Compound & Space group & Case & Method & Remark & Result \\
\hline
orthorhombic RbCu2VTe4 & Ama2 & - & r²SCAN+rVV10 & - & net spin moment 0.0 μ_B/atom \\
Ba2PbTiO6 & P4mm & - & DFT (r2SCAN) & - & net spin moment 0.0 μ_B/atom \\
cubic K2Ni2O3 & I2_13 & - & r²SCAN+U & - & atomic volume 19 Å³/atom \\
TlTbSe2 & R-3m & - & r²SCAN+rVV10 & - & E_f -1.6 eV per atom \\
hexagonal Ti4SiN3 & P6_3/mmc & - & r²SCAN with the coupling to phonons & - & Sommerfeld constant from r2SCAN with any spin-orbit coupling correction included 12.99 mJ/(mol K²) \\
KAlO2 & Pbca & (011) surface & r²SCAN+rVV10 & - & surface energy 1.3 J/m^2 \\
orthorhombic NiPd4O5 & Ama2 & temperature: 300 & r²SCAN+U & without scattering by spins & r2SCAN+U Boltzmann-transport lattice thermal conductivity κl along the highest-κ direction at 300 K 41.30 W/m·K; average κL at 300 K without isotope scattering (r2SCAN+U, phonon BTE) 37.33 W/m·K; a-axis lattice thermal conductivity κ_lat at 300 K (r2SCAN+U, phonon BTE) 41.30 W/m·K; b-axis κL at 300 K from the phonon BTE with r2SCAN+U 28.09 W/m·K; κL along c at 300 K (r2SCAN+U, phonon BTE) 33.70 W/m·K \\
CsAlO2 & Cmce & - & DFT (r2SCAN) & - & net spin moment 0.0 μ_B/atom \\
K3CuSn2Si2 & Pmmn & - & hybrid DFT (HSE06) & - & atomic volume 33 Å³/atom \\
orthorhombic AgMg2ScS4 & Cmmm & - & r²SCAN+rVV10 & - & net spin moment 0.0 μ_B/atom \\
tetragonal RbAgH3 & I4/mmm & - & DFT (r2SCAN) & - & r2SCAN-calculated ε_inf 7.40 \\
ScAlSe3 & R3m & - & hybrid DFT (HSE06) & - & net spin moment 0.0 μ_B/atom \\